DFT results

Li4(OH)3Br (P21/m) by r²SCAN -> nearest neighbours (O–H) 0.96 Å, nearest neighbours (Li–O) 1.92 Å, nearest neighbours (Li–Br) 2.56 Å
kermesite (Sb2OS2) (P-1) by r2SCAN+rVV10 -> rms displacement along one axis at 0 K (Sb) 0.041 Å, rms displacement along one axis at 0 K (O) 0.062 Å, rms displacement along one axis at 0 K (S) 0.056 Å